DFT results

A neutral Au-on-Cu antisite (12-fold site) in AuCuSb in Pmm2 (24-atom cell, from the pure elements) was studied in SevenNet-l3i5 (machine-learned potential) (remark: doubtful: it relaxed to a cell whose proportions differ from the given one's by over 8%), where its energy of formation equals 0.07 eV.
Within SevenNet-l3i5+D3(BJ) (machine-learned potential), a neutral S-on-W antisite (next to 6 Se) in W2SSe3 in Pmn21 (24-atom cell, from the pure elements) is found to have an energy of formation of 3.07 eV.
A neutral H interstitial in InAl3N4 in Cm (32-atom cell, from the pure elements) was studied in GGA-PBE (remark: doubtful: it includes the strain energy of another functional's geometry), where its energy of formation equals 2.46 eV.
A neutral missing In atom (site 2 of 3) in In₃GaN₄ in P3m1 (32-atom cell, from the pure elements) was studied in SevenNet-l3i5 (machine-learned potential), where its energy of formation equals 6.36 eV.